Computed values

a shorted capacitor of wurtzite Ga0.67Sc0.33N (0001) between Zr-ended ZrN(111) electrodes, 8 cation planes thick, ordered alloy with zigzag chains of the rarer cation, rock-salt ZrN strained to fit the film, single domain, at the interface that the polarization points toward; r2SCAN+rVV10 (remark: not checked against measurements; an interface reacted); N_contacts/A for N(film)–Zr(electrode): 31.7 per nm²; min. contact length (film N to electrode Zr): 2.15 Å; average N–Zr contact length (N in the film, Zr in the electrode): 2.16 Å; N_contacts/A for Ga(film)–Zr(electrode): 14.1 per nm²; min. contact length (film Ga to electrode Zr): 3.29 Å; average Ga–Zr contact length (Ga in the film, Zr in the electrode): 3.44 Å